DFT results

Q: What does r2SCAN give for an H atom (neighbours Ga at 1.67 Å (which has 4 O), In at 2.23 Å (5 O); nearest O at 2.58 and 2.61 Å) at an O vacancy holding one H (charge +1; as H on metal; the missing O was bonded to 1 In, 1 Ga and 1 Zn; nearest metals Ga at 2.0 Å, In at 2.3 Å, Zn at 2.5 Å, Ga at 2.8 Å and Ga at 3.2 Å) in amorphous InGaZnO4 (remark: such values missed their lab check, which had only other elements; a learned potential made the glass)?
A: The quadrupole coupling C_Q of ²H is 0.056 MHz and the field-gradient asymmetry η is 0.13.